Simulation summary

HgSnSeTe [#156] was studied in DFT (LDA), where its density of states within about 0.4 eV of the Fermi level equals 0.239 states/eV per atom.

BaMg2SbBi [#156] was studied in DFT (LDA) (remark: without LO-TO splitting), where its highest zone-center phonon frequency equals 236 cm⁻¹.